Computed values

According to PBEsol, a neutral Zn vacancy (site 2 of 3) in AlZn7 in P-6m2, #187 (48-site supercell) has an electronic DOS in a window of about ±0.4 eV centered on the Fermi energy of 0.244 states/eV per atom.
According to HSE06, Ti3TaNb2Ru6 in P-3m1 has an electronic DOS in a window of about ±0.4 eV centered on the Fermi energy of 0.753 states/eV per atom.
According to MS2, Pb replacing Ti in MAX-phase AlTi2N (25% Pb substitution) (remark: doubtful: the average over energy may be far from the value at the Fermi level itself, and can even change the other way) has an electronic DOS in a window of about ±0.4 eV centered on the Fermi energy of 0.434 states/eV per atom.
According to SOGGA11, a neutral Ca vacancy (7-fold site) in Ca5Al4 in C2/m (36-atom cell) has an electronic DOS in a window of about ±0.4 eV centered on the Fermi energy of 0.746 states/eV per atom.
At the PBEsol level, NiCaBa3 in R-3m, #166 shows an electronic DOS in a window of about ±0.4 eV centered on the Fermi energy of 0.888 states/eV per atom.
At the r²SCAN level, a neutral Pd vacancy (site 5 of 5) in CrPd14Te in P4/mmm (32-atom cell) shows an electronic DOS in a window of about ±0.4 eV centered on the Fermi energy of 1.104 states/eV per atom, an electron spin polarization in an energy window around EF of 21.92 %, a total magnetization of the cell of 5.266 Bohr magnetons and a largest local magnetic moment (spin contribution) of 3.509 Bohr magnetons.
At the BLYP level, neutral Ga on the vanadium site in GaRh2V in I4/mmm, #139 (32-site supercell) shows an electronic DOS in a window of about ±0.4 eV centered on the Fermi energy of 0.804 states/eV per atom, an electron spin polarization in an energy window around EF of 30.12 %, a total magnetization of the cell of 3.031 Bohr magnetons and a largest local magnetic moment (spin contribution) of 0.652 Bohr magnetons.
At the HSE12s level, GaSiSn2Bi2 in Pm, #6 shows an electronic DOS in a window of about ±0.4 eV centered on the Fermi energy of 0.441 states/eV per atom.
At the PBEsol level, Nb replacing Ti in PtCoMnTi in F-43m, #216 (1-in-8 replacement) shows an electronic DOS in a window of about ±0.4 eV centered on the Fermi energy of 0.909 states/eV per atom, an electron spin polarization in an energy window around EF of -13.56 %, a total magnetization of the cell of 42.68 Bohr magnetons and a largest local magnetic moment (spin contribution) of 3.531 Bohr magnetons.
According to r²SCAN, Fe3GaSi2 in P6/mmm has an electronic DOS in a window of about ±0.4 eV centered on the Fermi energy of 0.447 states/eV per atom, an electron spin polarization in an energy window around EF of -33.37 % and a largest local magnetic moment (spin contribution) of 1.714 Bohr magnetons.
According to HSE06, a neutral Zr-on-Hf antisite in Ca2HfZrSb4 in P2/m (32-atom cell) has an electronic DOS in a window of about ±0.4 eV centered on the Fermi energy of 0.165 states/eV per atom.
According to LDA, I replacing Se in BiSc4Te2Se in P2/m, #10 (1-in-4 replacement) has an electronic DOS in a window of about ±0.4 eV centered on the Fermi energy of 0.602 states/eV per atom.
At the LDA level, neutral Ge on the Co site (5-fold site) in AlCo3Y2Ge4 in P-4m2, #115 (30-site supercell) shows an electronic DOS in a window of about ±0.4 eV centered on the Fermi energy of 0.560 states/eV per atom, a total magnetization of the cell of 0.000 Bohr magnetons and a largest local magnetic moment (spin contribution) of 0.000 Bohr magnetons.
According to HSE06, Ir4Mo11La in Immm, #71 (near configuration) (remark: doubtful: the cell's symmetry or starting geometry may have kept it from a lower structure) has an electronic DOS in a window of about ±0.4 eV centered on the Fermi energy of 0.908 states/eV per atom.
At the mBEEF level, a neutral Au interstitial in Ca3Au2Zn9 in C2/m (28-atom cell) shows an electronic DOS in a window of about ±0.4 eV centered on the Fermi energy of 0.333 states/eV per atom.
At the r²SCAN level, a neutral Si vacancy in orthorhombic NiTiSi in Pnma, #62 (24-site supercell) shows an electronic DOS in a window of about ±0.4 eV centered on the Fermi energy of 0.628 states/eV per atom.
At the r²SCAN level, a neutral Si vacancy in Ni2YbSi2 in I4/mmm, #139 (25-site supercell) (remark: doubtful: the average over energy may be far from the value at the Fermi level itself, and can even change the other way) shows an electronic DOS in a window of about ±0.4 eV centered on the Fermi energy of 2.570 states/eV per atom.
According to HISS, Zr replacing Ti in Mn4WTi in F-43m, #216 (1-in-4 replacement) has an electronic DOS in a window of about ±0.4 eV centered on the Fermi energy of 0.554 states/eV per atom.
At the r²SCAN level, Zn replacing Al (11-fold site) in Al5PdZr in P4/mmm, #123 (1-in-20 replacement) shows an electronic DOS in a window of about ±0.4 eV centered on the Fermi energy of 0.339 states/eV per atom.
According to MS-B86bl, Nb replacing Al in B2 ruthenium aluminide (1-in-16 replacement) has an electronic DOS in a window of about ±0.4 eV centered on the Fermi energy of 0.721 states/eV per atom.
At the r²SCAN level, the neutral H interstitial in Pt6HfSc in P4/mmm, #123 (32-site supercell) shows an electronic DOS in a window of about ±0.4 eV centered on the Fermi energy of 0.365 states/eV per atom.
According to BEEF-vdW, AgCuPd6Fe2 in Cm, #8 has an electronic DOS in a window of about ±0.4 eV centered on the Fermi energy of 0.746 states/eV per atom, an electron spin polarization in an energy window around EF of -37.04 % and a largest local magnetic moment (spin contribution) of 3.014 Bohr magnetons.
According to PBEsol, Zn replacing Al (10-fold site) in Al8Mn4La in C2/m, #12 (1-in-16 replacement) (remark: not the ground state) has an electronic DOS in a window of about ±0.4 eV centered on the Fermi energy of 0.770 states/eV per atom, an electron spin polarization in an energy window around EF of -7.33 %, a total magnetization of the cell of 16.42 Bohr magnetons and a largest local magnetic moment (spin contribution) of 2.147 Bohr magnetons.
At the r²SCAN level, calcium diantimonide in Fddd, #70 (remark: doubtful) shows an electronic DOS in a window of about ±0.4 eV centered on the Fermi energy of 0.279 states/eV per atom.
According to PBEsol, vanadium replacing W in orthorhombic tungsten semicarbide (1-in-16 replacement) has an electronic DOS in a window of about ±0.4 eV centered on the Fermi energy of 0.480 states/eV per atom.
According to rev-vdW-DF2, a neutral In vacancy in BiIn2Ag9 in P4/mmm, #123 (24-site supercell) has an electronic DOS in a window of about ±0.4 eV centered on the Fermi energy of 0.304 states/eV per atom.
At the PBEsol level, O substituting for B in IrB in P63/mmc (1 in 16) shows an electronic DOS in a window of about ±0.4 eV centered on the Fermi energy of 0.266 states/eV per atom.
At the HISS level, a neutral Ru vacancy in Zn2Ru2CaB in P4/mmm, #123 (24-site supercell) shows an electronic DOS in a window of about ±0.4 eV centered on the Fermi energy of 0.356 states/eV per atom.
According to r²SCAN, CuYAs2 in C2/m, #12 has an electronic DOS in a window of about ±0.4 eV centered on the Fermi energy of 0.190 states/eV per atom.
According to HSEsol, Nb6CP2 in C2/m, #12 has an electronic DOS in a window of about ±0.4 eV centered on the Fermi energy of 0.353 states/eV per atom.
At the OFR2 level, A15 trichromium silicide shows an electronic DOS in a window of about ±0.4 eV centered on the Fermi energy of 0.672 states/eV per atom.
At the LDA level, NiTi2 in Fd-3m, #227 shows an electronic DOS in a window of about ±0.4 eV centered on the Fermi energy of 1.486 states/eV per atom.